Computed values

compound & system & method & remark & result \\
\hline
a 5-layer stack of WS2 in AbA BcB AbA CaC AcA stacking & sites lettered from the bottom, anions in capitals & optB86b-vdW & not checked against measurements & mean electrostatic potential at layer 2's atoms minus layer 1's (from the bottom) -48.7 mV; mean electrostatic potential at layer 3's atoms minus layer 2's (from the bottom) 56.8 mV; mean electrostatic potential at layer 4's atoms minus layer 3's (from the bottom) 56.9 mV; mean electrostatic potential at layer 5's atoms minus layer 4's (from the bottom) -7.4 mV \\
5-layer stack of BN in Ab Bc Cb Bc Ca stacking & sites lettered from the bottom, anions in capitals & rev-vdW-DF2 with spin-orbit coupling & not checked against measurements & mean electrostatic potential at layer 2's atoms minus layer 1's (from the bottom) 161.0 mV; mean electrostatic potential at layer 3's atoms minus layer 2's (from the bottom) 5.9 mV; mean electrostatic potential at layer 4's atoms minus layer 3's (from the bottom) 0.8 mV; mean electrostatic potential at layer 5's atoms minus layer 4's (from the bottom) 104.8 mV \\
3L-MoS2 with AbA/CaC/AbA stacking order & sites lettered from the bottom, anions in capitals & optB86b-vdW & not checked against measurements & mean electrostatic potential at layer 2's atoms minus layer 1's (from the bottom) 65.0 mV; mean electrostatic potential at layer 3's atoms minus layer 2's (from the bottom) -65.0 mV \\
a 3-layer stack of WSe2 in AbA BaB AbA stacking & sites lettered from the bottom, anions in capitals & LDA & not checked against measurements & mean electrostatic potential at layer 2's atoms minus layer 1's (from the bottom) 13.2 mV; mean electrostatic potential at layer 3's atoms minus layer 2's (from the bottom) -13.2 mV \\
5-layer stack of H-MoTe2 in AbA BcB CaC AbA BcB stacking & sites lettered from the bottom, anions in capitals & r2SCAN+rVV10 & not checked against measurements & mean electrostatic potential at layer 2's atoms minus layer 1's (from the bottom) -45.1 mV; electron transfer upward from layer 1 to layer 2 1.45 ×10¹² cm⁻²; mean electrostatic potential at layer 3's atoms minus layer 2's (from the bottom) -53.4 mV; electron transfer upward from layer 2 to layer 3 1.58 ×10¹² cm⁻²; mean electrostatic potential at layer 4's atoms minus layer 3's (from the bottom) -53.8 mV; electron transfer upward from layer 3 to layer 4 1.58 ×10¹² cm⁻² \\
a 4-layer stack of MoSe2 in AbA BcB CaC BcB stacking & sites lettered from the bottom, anions in capitals & rev-vdW-DF2 & not checked against measurements & mean electrostatic potential at layer 2's atoms minus layer 1's (from the bottom) -43.6 mV; mean electrostatic potential at layer 3's atoms minus layer 2's (from the bottom) -52.1 mV; mean electrostatic potential at layer 4's atoms minus layer 3's (from the bottom) 40.7 mV \\
3-layer stack of α-In2Se3 (fourfold side down) in AbBcA BaAcB AbBcA stacking & sites lettered from the bottom, anions in capitals & r2SCAN+rVV10 & not checked against measurements; rough, as the gap is nearly or fully closed & mean electrostatic potential at layer 2's atoms minus layer 1's (from the bottom) -857.1 mV; electron transfer upward from layer 1 to layer 2 -11.90 ×10¹² cm⁻²; mean electrostatic potential at layer 3's atoms minus layer 2's (from the bottom) -833.4 mV; electron transfer upward from layer 2 to layer 3 -12.63 ×10¹² cm⁻² \\
stack of α-In2Se3-type Ga2Se3 (fourfold side up), α-In2Se3-type Ga2Se3 (fourfold side down) and α-In2Se3-type Ga2Se3 (fourfold side down) (bottom to top) in AcBbA BcCaB CaAbC stacking & sites lettered from the bottom, anions in capitals & rev-vdW-DF2 & not checked against measurements; rough, as the gap is nearly or fully closed & mean electrostatic potential at layer 2's atoms minus layer 1's (from the bottom) 87.6 mV; mean electrostatic potential at layer 3's atoms minus layer 2's (from the bottom) -808.7 mV \\
3-layer stack of InSe in AbbA CaaC AbbA stacking & sites lettered from the bottom, anions in capitals & rev-vdW-DF2 with spin-orbit coupling & not checked against measurements & mean electrostatic potential at layer 2's atoms minus layer 1's (from the bottom) 29.5 mV; mean electrostatic potential at layer 3's atoms minus layer 2's (from the bottom) -29.5 mV \\
4-layer stack of GaSe in AbbA BccB CaaC AbbA stacking & sites lettered from the bottom, anions in capitals & r2SCAN+rVV10 & not checked against measurements & mean electrostatic potential at layer 2's atoms minus layer 1's (from the bottom) -10.7 mV; electron transfer upward from layer 1 to layer 2 0.59 ×10¹² cm⁻²; mean electrostatic potential at layer 3's atoms minus layer 2's (from the bottom) -17.7 mV; electron transfer upward from layer 2 to layer 3 0.66 ×10¹² cm⁻²; mean electrostatic potential at layer 4's atoms minus layer 3's (from the bottom) -25.1 mV; electron transfer upward from layer 3 to layer 4 0.72 ×10¹² cm⁻² \\